PBEsol on HSE06 geometries predicts that a defect pair of a titanium substitutional on zirconium and a lanthanum substitutional on zirconium in monoclinic ZrO2 (charge -2, spin 1/2, about C1 symmetry, nucleus: Ti with 7 O at 1.92 to 2.66 Å, part of the defect and with the most spin) (remark: transition-metal guests' couplings missed their lab check; much of the isotropic part may be the PAW potential's error; the orbital term is left out, and may be large) has an A_iso(⁴⁷Ti) of 31.4 MHz.
HSE predicts that Mg on In's site next to Ti on In's site in bixbyite In2O3 in Ia-3 (charge +1, spin 1/2, on the In site with 6 O at a mean 2.18 Å and the In site with 6 O at a mean 2.19 Å, about C1 symmetry, nucleus: Ti with 6 O at 1.93 to 2.06 Å, part of the defect, 1.93 Å from the atom with the most spin) (remark: transition-metal guests' couplings missed their lab check; a lower, rearranged state exists; much of the isotropic part may be the PAW potential's error; the orbital term is left out, and may be large) has an A_iso(⁴⁷Ti) of 5.93 MHz.
PBEsol on HSE06 geometries predicts that Mg on Ti's site next to a vacancy of O in rutile TiO2 in P42/mnm (charge -1, spin 1/2, about C1 symmetry, nucleus: Ti with 6 O at 1.91 to 2.03 Å, 3.53 Å from the atom with the most spin, mean of 2 alike) (remark: hardly checked against measurements for such a metal; much of the isotropic part may be the PAW potential's error; the orbital term is left out, and may be large) has an A_iso(⁴⁷Ti) of -0.12 MHz.
DD-PBE0 on HSE06 geometries gives a defect pair of a titanium substitutional on gallium and an aluminum substitutional on gallium in beta-Ga2O3 in C2/m (charge 0, spin 1/2, on the Ga site with 6 O at a mean 2.00 Å and the Ga site with 6 O at a mean 2.00 Å, about C1 symmetry, nucleus: Ti with 6 O at 1.96 to 2.15 Å, part of the defect and with the most spin) (remark: transition-metal guests' couplings missed their lab check; much of the isotropic part may be the PAW potential's error; the orbital term is left out, and may be large) an A_iso(⁴⁷Ti) of 38.7 MHz.
HSE gives a defect pair of interstitial oxygen and a titanium substitutional on silicon in 4H-SiC (4H polytype, charge +1, spin 1/2, on the quasi-cubic site of Si, about Cs symmetry, nucleus: Ti with 1 O at 1.93 Å and 5 C at 1.97 to 2.83 Å, part of the defect, 2.35 Å from the atom with the most spin) (remark: transition-metal guests' couplings missed their lab check; much of the isotropic part may be the PAW potential's error; the orbital term is left out, and may be large) an A_iso(⁴⁷Ti) of 12.1 MHz.